compound & space group & system & functional & remark & result \\
\hline
tetragonal indium aluminum telluride (InAlTe2) & I4/mcm & V_Te^{0} defect & r²SCAN+rVV10 & - & total magnetic moment change ΔM upon vacancy formation 0.00 μB \\
Ba3AlHO4 & Pnma & (010) surface & r²SCAN+rVV10 & about 0.5 eV more on a face of like energy & ionization energy (IE) calculated with a semilocal XC functional 3.41 eV; E_vac − E_CBM (semilocal DFT) -1.09 eV \\
tetragonal intermetallic AcAl4 & I4/mmm & - & r²SCAN, from the Fermi surface & - & average plasma frequency ω_p 4.84 eV \\
Y8AuIn7O24 & P-1 & (01-1) surface & r2SCAN meta-GGA & - & specific surface energy 1.09 J/m^2 \\
PdHfO4 & P2/c & - & r2SCAN meta-GGA & - & bulk modulus 204 GPa \\
orthorhombic PdKRbTeO5 & Pmmn & - & HSE06 hybrid DFT & - & calculated E_gap 3.44 eV \\
orthorhombic IrSiP & Pmn2_1 & - & r2SCAN meta-GGA & - & volume per atom 15.2 A^3/atom \\
tetragonal Ta37As5Se12 & P4mm & - & r²SCAN+rVV10 & - & crystal density 13.56 g/cm³; energy of cohesion 7.05 eV atom⁻¹; density of states at the Fermi energy 0.433 per eV per atom \\
tetragonal AlBe7Cu16LaGe7Se32 & P-42m & - & HSE06 hybrid DFT & - & E_f -0.54 eV atom⁻¹ \\
monoclinic intermetallic V3Ni9Cu3Ga & P2_1/m & - & r2SCAN meta-GGA & - & E_f -0.18 eV atom⁻¹ \\
monoclinic cesium sodium titanium oxide (Cs3Na2Ti8O18) & C2/m & - & r²SCAN, with faces that a learned potential relaxed and DFT didn't & - & formation energy of a 5 nm nanoparticle from MLIP-relaxed slabs (no DFT relaxation) -2.929 eV atom⁻¹ \\
monoclinic thallium niobium oxide (Tl2Nb4O11) & P2_1/m & - & r2SCAN meta-GGA & - & crystal density 5.61 g/cm³; formation energy with respect to competing phases 17 meV atom⁻¹; energy of cohesion 6.15 eV atom⁻¹ \\
hexagonal cobalt monogermanide & P6/mmm & - & r2SCAN meta-GGA & - & volume per atom 13.5 A^3/atom \\
Mn10Zn2C5 & C2/m & (100) surface & r2SCAN meta-GGA & - & vacuum work function 4.24 eV \\
tetragonal magnesium zinc phosphide (Mg2ZnP2) & I-42d & - & HSE06 with spin-orbit coupling & - & calculated E_gap 1.86 eV \\
Sc2Be17 & R-3m & - & r2SCAN meta-GGA & - & G 137 GPa; elastic modulus (E) 295 GPa \\
CaTi2N3 & P-3m1 & - & r²SCAN+rVV10 & - & E_f -1.81 eV atom⁻¹ \\
trigonal bismuth aluminum molybdenum selenide (Bi3Al3Mo2Se13) & P312 & - & HSE06+D3 & - & E_f -0.62 eV atom⁻¹ \\
GaAl2N3 & Cmc21 & interstitial H & r2SCAN meta-GGA & - & binding energy for single-H insertion -2.88 eV; volume change on inserting one H atom 8.4 Å³; change in the cell's net magnetic moment due to a single hydrogen interstitial 1 μB \\
rhombohedral barium actinium oxide (BaAc2O4) & R-3m & - & r2SCAN meta-GGA & - & E_f -3.36 eV atom⁻¹ \\
LaAu5 & P6/mmm & - & r2SCAN meta-GGA & - & volume per atom 21.1 A^3/atom \\
orthorhombic intermetallic HfGa & Pnma & - & r2SCAN meta-GGA & - & magnetic moment per atom 0.00 μB per atom \\
orthorhombic cobalt rhodium germanide (CoRhGe2) & Pmn2_1 & (101)-oriented surface & RPBE & - & RPBE E_ads(H2, molecular) -0.17 eV \\
triclinic nickel hafnium oxide (NiHf11O24) & P-1 & - & r2SCAN meta-GGA & - & G 98 GPa; elastic modulus (E) 257 GPa \\